DFT results

Calculations on monoclinic Cu4O4F (#15) with r2SCAN meta-GGA yield a largest atom-resolved magnetic moment of 0.52 Bohr magnetons, a saturation magnetization of 0.00 T, an absolute spin polarisation at the Fermi level of 0.0 % and an energy of the lowest non-ferromagnetic order relative to the ferromagnetic state of -34.5 meV per magnetic atom. Calculations on hexagonal Ru2Ir2B3 (#194) with r2SCAN meta-GGA yield a theoretical density of 13.52 g/cm3, an atomization energy per atom of 6.75 eV/atom and a N(EF) of 0.50 per eV per atom. With r2SCAN meta-GGA, we obtain for orthorhombic KBa2Cd2Pb4 (#63) (without spin polarization) a theoretical energy gap of 0.00 eV. Calculations on tetragonal PtSbI (#131) with r2SCAN+rVV10 yield a magnetization M of 0.00 Bohr magnetons per atom. Calculations on trigonal Ba2ZrSnO6 (#164) with HSEsol yield a heat of formation of -2.90 eV/atom. Calculations on orthorhombic Na3FeSnS5 (#21) with r2SCAN meta-GGA yield a heat of formation of -0.87 eV/atom. Calculations on orthorhombic Er7Ir2Po2 (#44) with r2SCAN meta-GGA (remark: 4f levels left out) yield a theoretical energy gap of 0.00 eV. With r2SCAN meta-GGA, we obtain for chalcopyrite CuGaSe2 (I-42d) a mean sound velocity (Debye average) of 2.67 km s⁻¹, a fastest elastic wave speed in any crystal direction of 4.82 km s⁻¹, a minimum acoustic velocity v_min over all propagation directions of 1.90 km s⁻¹, a polycrystalline specific acoustic impedance ρv_L of 25.0 MRayl and a Cahill minimum thermal conductivity κ_min at 300 K of 0.62 W m⁻¹ K⁻¹. With r2SCAN meta-GGA, we obtain for Nb3B2C (Cmmm) a heat of formation of -0.71 eV/atom. With r2SCAN+rVV10, we obtain for orthorhombic SrHf2Se4 (#63) (remark: the crystal is unstable) a ΔE for loss of solid elemental Se of 1.16 eV per Se atom. With r2SCAN meta-GGA, we obtain for Sb2O3 (Pccn) a theoretical density of 5.64 g/cm3, a ΔE vs. competing phases of -58 meV/atom and an atomization energy per atom of 4.09 eV/atom. In experiments on it, the density is 5.67 g/cm³ (orthorhombic (valentinite), 298 K). In experiments on Sb2O3 (phase not stated), the cohesive energy is 4.0547 eV per atom (0 K). Calculations on tetragonal RbKFe2F6 (#97) with r2SCAN+U yield a theoretical density of 4.07 g/cm3 and a ΔE vs. competing phases of 1 meV/atom. With r2SCAN+U, we obtain for monoclinic LiAg3Mn2O6 (#12) a heat of formation of -1.40 eV/atom. Calculations on natalyite (NaVSi2O6) with r2SCAN+U yield a volume change upon sodium uptake relative to the sodium-free structure of 4.5 %, an average voltage for complete sodium deintercalation of 3.23 V, an average binding energy of the Na atoms of 3.23 eV/atom, a decomposition energy after full sodium extraction (negative if stable) of 61 meV/atom and an average deinsertion voltage Vav (100% of Na removed) of 3.23 V. With r2SCAN meta-GGA, we obtain for hexagonal Mn6CoGe6 (#191) a heat of formation of -0.03 eV/atom. Calculations on tetragonal Sr2AsF (#122) with r2SCAN meta-GGA yield a V/N of 26.4 Å3/atom.